compound	space group	system	theory	result
CaCoSnO4	Imma	-	r2SCAN+U and HSE06	highest polar longitudinal frequency 673 cm-1
CuAlP2Se6	R3	-	r2SCAN+rVV10	volume 23.0 Å³/atom
ZnNiGeO4	P4122	at T = 600 K	r2SCAN+U	lattice thermal conductivity 9.4 W/(m K); isotopically pure lattice thermal conductivity 9.5 W/(m K); lattice thermal conductivity in 100 nm grains 5.5 W/(m K); lattice thermal diffusivity 2.5 mm²/s; isochoric heat capacity 3.73 MJ/(m³ K); heat capacity weighted anharmonic linewidth percent of frequency 2.6
Y2Cu2O5	Pna21	-	DFT-r2SCAN	rms displacement at 298 K (Y, a) 0.074 Å; rms displacement at 298 K (Y, b) 0.066 Å; rms displacement at 298 K (Y, c) 0.075 Å; rms displacement at 298 K (Cu, a) 0.070 Å; rms displacement at 298 K (Cu, b) 0.095 Å; rms displacement at 298 K (Cu, c) 0.072 Å
half-Heusler ThNiSn	-	-	HSE06 + SOC	undoped carriers of each sign (300 K) 4.1e+17 per cm³; undoped carriers of each sign (600 K) 9e+18 per cm³; undoped carriers of each sign (900 K) 3.6e+19 per cm³
aragonite-type PrBO3	-	at T = 600 K	DFT-r2SCAN	frequency below which heat is carried (50%) 69 cm-1; frequency below which heat is carried (90%) 273 cm-1
B3 BeTe	-	holes in the valence band	HSE06 + SOC	Seebeck coefficient at 300 K (doping 1e+18 per cm³) 435 μV/K; Seebeck coefficient at 300 K (doping 1e+19 per cm³) 242 μV/K; Seebeck coefficient at 300 K (doping 1e+20 per cm³) 88 μV/K; Seebeck coefficient at 300 K (doping 1e+21 per cm³) 26 μV/K
MgGaAlTeSe3	P1	-	DFT-r2SCAN	powder d 21.9 pm/V; largest d with pump and harmonic polarised alike 33.9 pm/V; Miller ratio 0.187 pm/V
SrCaTi2Ge2O10	P21	at T = 300 K	DFT-r2SCAN	lattice thermal conductivity within one 100 nm grain (a) 2.8 W/(m K); lattice thermal conductivity within one 100 nm grain (b) 2.5 W/(m K); lattice thermal conductivity within one 100 nm grain (c) 2.6 W/(m K)
HfPdPtAu	I-4m2	-	PBEsol + SOC	electron phonon coupling lambda 0.16; three lowest branches share of lambda 31 %; superconducting temperature 0.00 K; superconducting temperature anisotropic 0.00 K; Sommerfeld coefficient with phonon enhancement 3.2 mJ/(K² mol of formula units); states of both spins at Fermi level 0.29 per eV per atom
CsSbClF3	I-42m	holes in the valence band	HSE06 + SOC	Seebeck coefficient at 600 K (doping 1e+18 per cm³) 674 μV/K; Seebeck coefficient at 600 K (doping 1e+19 per cm³) 476 μV/K; Seebeck coefficient at 600 K (doping 1e+20 per cm³) 276 μV/K; Seebeck coefficient at 600 K (doping 1e+21 per cm³) 70 μV/K
K2Ti(IO3)6	R-3	at T = 300 K	DFT-r2SCAN	frequency below which heat is carried in 100 nm grains (50%) 44 cm-1; frequency below which heat is carried in 100 nm grains (90%) 264 cm-1